Computed values

ordered Rb₂Te₀.₅S₀.₅Se₂ (space group #8) / HSE06 / V/N 36 Å³ per atom